Computed values

When an isolated Au adatom on strained Cu(100) (in-plane ε_xx = ε_yy = −1.5%) is calculated with r2SCAN+rVV10, the nearest-neighbour distance to Cu at the saddle point for the most facile hop is 2.44 angstrom, the elevation above the unadsorbed surface's outermost atom at the activated state of the easiest hop is 2.05 angstrom, the net atomic charge from Bader analysis at the saddle of the easiest hop is -0.36 e and the magnitude of the adatom's Hirshfeld magnetic moment (spin only) at the easiest hop's transition state is 0.00 μB.